Computed values

Mg5Mn2O8 in Immm, ion: Li, by: interstitial, directions: 1; a learned potential (on structures that it relaxed and DFT didn't) (remark: here with no correction for the supercell's size); MLIP migration barrier of interstitial Li along the lowest-energy path 4.93 eV
Sc2Hf5O13 in P1, ion: Li, by: interstitial, directions: 1; a learned potential (on structures that it relaxed and DFT didn't); MLIP migration barrier of interstitial Li along the lowest-energy path 1.81 eV